Calculated properties

crystal & symmetry & case & theory & result \\
\hline
TiWGe2Si2 & F222 & - & PBEsol & volume 14 Å³/atom \\
Ag1 Al5 Cd7 Ga27 N32 & #156 & - & r2SCAN & density 6.30 g/cm³; energy above competing phases 25 meV/atom; cohesive energy 4.28 eV/atom; states at Fermi level 0.03 per eV per atom \\
Ge1 Ir1 Y1 & #62 & - & r2SCAN & net magnetic moment 0.0 μB/atom \\
Ge3 S8 Si1 & #9 & - & optB86b-vdW & net magnetic moment 0.0 μB/atom \\
Co1 Mn3 N4 & #12 & - & r2SCAN & bulk modulus 242 GPa \\
Mn1 Re1 Ta2 & #225 & - & HSE06 & calculated band gap 0.0 eV \\
As6 Ba3 Ge4 & #12 & temperature: 300, bands: hse06, doping: 19 & r2SCAN's bands fitted to HSE06's (with spin-orbit coupling) & band gap of the bands used, in HSE06 with spin-orbit coupling, negative for an overlap 1.34 eV \\
Ge3 O8 Si1 & #65 & carriers: holes & HSE06 & hole mass in HSE06, in the lightest direction 1.18 mₑ; hole mass in HSE06, in the heaviest direction 1.85 mₑ; assured density-of-states mass of the holes in HSE06 1.33 mₑ; complexity factor of the holes in HSE06 1.0; assured complexity factor of the holes in HSE06 1.0; least vertical distance from the holes' band to the next, near its edge, in HSE06 0.68 eV \\
brownmillerite C2A & - & - & an optimally tuned hybrid & calculated band gap 6.7 eV \\
TlBi3Te2 & P-3m1 & - & r2SCAN+rVV10 & net magnetic moment 0.0 μB/atom \\
HfTi2B6 & P6/mmm & - & r2SCAN & net magnetic moment 0.0 μB/atom \\
(Se4)(SO3F)2 & P-1 & - & G₀W₀@r2SCAN & calculated excess of the least direct gap over the band gap by G0W0, before the exciton 0.00 eV \\
Au1 Pt2 Sb4 Y1 Zr2 & #122 & - & r2SCAN with independent particles and HSE06's gap & spread of the onset of absorption between polarisations 0.02 eV; electronic permittivity by independent particles 25.22; limiting solar efficiency of a film 30 nm thick 14.5 %; absorption coefficient at 589 nm 69.59 per μm \\
F31 K7 Th6 & #146 & - & r2SCAN, harmonic & top of the phonon spectrum by r2SCAN 525 cm⁻¹; lowest phonon among the waves that double the cell (negative if imaginary) by r2SCAN 34 cm⁻¹; ratio of the lowest phonon gap's upper edge to its lower (1 if there is no gap) by r2SCAN 1.06; root-mean-square displacement of F along one axis at 0 K by r2SCAN 0.0687 Å; mean frequency of F's phonons by r2SCAN 252 cm⁻¹; mean force constant of F by r2SCAN 86 N/m \\
Al10 C10 Ca4 Mg1 & #164 & - & r2SCAN & volume 13 Å³/atom \\
La2SnS5 & Pbam & - & r2SCAN+rVV10 & shear modulus 40 GPa; Young's modulus 104 GPa \\